Simulation summary

When C6H9NO4 (#19) is calculated with r2SCAN+rVV10, the m*_DOS (electrons) is 5.6 mₑ, the Nc at 300 K is 3.3e+20 per cm³, the energy distance from the lowest conduction band to the next is 0.00 eV, the valence-band hole effective mass is 4.9 mₑ, the m*_DOS,h is 6.0 mₑ and the effective density of states in the valence band at 300 K is 3.7e+20 per cm³.
We ran r2SCAN+rVV10 on Sr8Sb5Br (I-4) and found that its m*_DOS (electrons) is 0.44 mₑ, its Nc at 300 K is 7.3e+18 per cm³, its energy distance from the lowest conduction band to the next is 0.30 eV, its valence-band hole effective mass is 0.64 mₑ, its m*_DOS,h is 1.0 mₑ and its effective density of states in the valence band at 300 K is 2.5e+19 per cm³.
We ran r²SCAN on Ca3P2S8 (#164) and found that its m*_DOS (electrons) is 0.87 mₑ, its Nc at 300 K is 2e+19 per cm³, its energy distance from the lowest conduction band to the next is 0.46 eV, its valence-band hole effective mass is 0.75 mₑ, its m*_DOS,h is 1.5 mₑ and its effective density of states in the valence band at 300 K is 4.7e+19 per cm³.
When C28H46Li2N4 (#2) is calculated with r2SCAN+rVV10, the m*_DOS (electrons) is 19 mₑ, the Nc at 300 K is 2e+21 per cm³, the energy distance from the lowest conduction band to the next is 0.00 eV, the valence-band hole effective mass is 30 mₑ, the m*_DOS,h is 12 mₑ and the effective density of states in the valence band at 300 K is 1e+21 per cm³.